Calculated properties

| Crystal | Theory | Remark | Substitution energy of Pd for Ir relative to bulk Pd and bulk Ir [eV] | Solute segregation energy (zero at the corresponding site 4.4 Å deep, negative where this site is more stable) [eV] |
|---|---|---|---|---|
| Pd-substituted Ir(111) (one host atom replaced in the top layer) | BEEF-vdW on rescaled rev-vdW-DF2 geometries | the same calculation in rev-vdW-DF2 missed its lab check on pure metals | -0.16 | -0.63 |